| Crystal | System | Functional | Remark | Quadrupole coupling C_Q of ¹⁷O [MHz] |
|---|---|---|---|---|
| amorphous indium-gallium oxide (3:1 In:Ga) | O atom (bonded to 3 In; 2.75 Å from the defect) at an O vacancy holding two H (charge +2; as one H on metal and a hydroxyl; the missing O was bonded to 4 In; nearest metals In at 2.2 Å, In at 2.2 Å, In at 2.2 Å, In at 2.7 Å and In at 3.8 Å) | HSE06 on r2SCAN geometries | such values missed their lab check; a learned potential made the glass | 3.37 |